[r2SCAN] tetragonal Dy2Ni2Sn (P4/mbm): unscreened plasma energy of the conduction electrons = 4.07 eV, lowest of the three principal unscreened plasma energies = 3.33 eV, lowest-energy plasmon = 14.97 eV, −Re(ε)/Im(ε) at a wavelength of 633 nm = 0.14, solar absorptance αs (opaque) = 41 %, T_lum (film thickness 10 nm) = 25 %